Calculated properties

At the finite-field PBEsol level, those unreacted O-H bonds that were held in place (5 per cell) around the step O-H* + Si(nPr)Cl3 → O-SiCl3* + C3H8 on SiO2(101) (α-cristobalite, 4.9 single silanols/nm²) (1.6 nm² per periodic cell) (remark: not checked against measurements; each bond is taken as a local mode) shows a summed infrared intensity of their stretches (before the step, field normal to the surface) of 35 km/mol.